Computed values

| Formula | Symmetry | Case | Method | Result |
|---|---|---|---|---|
| TiNbSe4 | P2/m | -2% equibiaxial strain in (001) | HSE06+D3(BJ) | computed band gap 0.00 eV |
| SrYPt2Ga2 | P-3m1 | - | SOGGA | heat of formation -0.91 eV/atom |